Simulation summary

crystal	symmetry	functional	formation energy [eV/atom]	experimental value
tetragonal Be₂LiNaAs₂	P4/nmm	r²SCAN+rVV10	-0.5	-
La2MgBi2	P4/mbm	r2SCAN meta-GGA	-0.9	-
rhombohedral Li₃Sb₅O₁₃	R3	GGA-PBEsol	-1.6	-
Zn2SiS4	Pmn21	GGA-PBE	-0.7	-
orthorhombic BeCsF₃	Pnma	r²SCAN0	-3.5	-
PdTlPb6	P4bm	r2SCAN meta-GGA	0.0	-
trigonal Sr₃P₂ (strontium phosphide)	P-3m1	GGA-PBE	-1.1	Sr3P2 (phase not stated): formation enthalpy = -152 kcal/mol (298 K)
cubic TiO₂ (titanium dioxide)	Fd-3m	r2SCAN meta-GGA	-3.1	TiO2 (phase not stated): formation enthalpy = -944.7 kJ/mol, or -3.264 eV/atom (298 K)
orthorhombic In₂RhLa	Cmcm	r2SCAN meta-GGA	-0.8	-
orthorhombic CrSCl (chromium sulfide chloride)	Pmmn	r²SCAN+rVV10	-1.3	-
cubic AlCa₃	Fm-3m	r2SCAN meta-GGA	-0.1	-
tetragonal TaLa₂LiO₆	I4/m	r2SCAN meta-GGA	-3.4	-
triclinic LiVO(PO₄) (lithium vanadyl phosphate)	P1	r²SCAN+U	-2.6	-
hexagonal Bi₂OsLa₆	P-62m	r²SCAN+rVV10	-0.6	-
CsNaTe	P4/nmm	GGA-PBE	-1.0	-
hexagonal InBa₃B₉O₁₈	P6₃/m	r²SCAN+rVV10	-2.8	-